{"formula": "CaPS2Br", "sg": "No. 12", "xc": "PET-MAD-S 1.6+D3(BJ) (machine-learned potential)", "mean atomic volume [Å³/atom]": 25.2}
{"formula": "NaHSeO4", "sg": "No. 82", "xc": "DFT (PBEsol)", "average electron effective mass [m0]": 0.53}
{"formula": "MgPb2S3", "sg": "No. 71", "xc": "HSE06 hybrid DFT", "formation energy from the elements [eV per atom]": -0.84}
{"formula": "In2PBi", "sg": "No. 160", "xc": "DFT (PBEsol)", "mean atomic volume [Å³/atom]": 31.2}
{"formula": "Al2S3", "sg": "No. 12", "xc": "PBEsol0", "calculated Eg [eV]": 3.27, "measured": "Al2S3 (P61): band gap = 4.1 eV"}
{"formula": "Cd3Hg2Te5", "sg": "R3m", "xc": "HSE06 hybrid DFT", "calculated Eg [eV]": 0.63}
{"formula": "SiO2", "sg": "No. 72", "case": "(010) biaxial strain, ε = -1.2%", "xc": "DFT (PBEsol)", "static dielectric constant": 4.6, "measured": "unstrained SiO2 (amorphous, silica glass): static permittivity = 3.8 (298 K)"}
{"formula": "BaPtCu", "sg": "No. 187", "xc": "BLYP", "mean atomic volume [Å³/atom]": 26.9}
{"formula": "NbRhPtPd", "sg": "I-4m2", "xc": "HSE06 hybrid DFT", "formation energy from the elements [eV per atom]": -0.69}
{"formula": "Ta3Rh5", "sg": "No. 65", "case": "(001) biaxial strain, ε = +1.6%", "xc": "DFT-LDA", "N(E) within ~0.2 eV of EF [states/eV per atom]": 0.794}
{"formula": "Ba2MgO3", "sg": "No. 164", "xc": "rSCAN", "hole effective mass mh* harmonically averaged over directions [m0]": 1.037}
{"formula": "Nb2MoZn", "sg": "No. 123", "xc": "BEEF-vdW", "mean atomic volume [Å³/atom]": 16.7}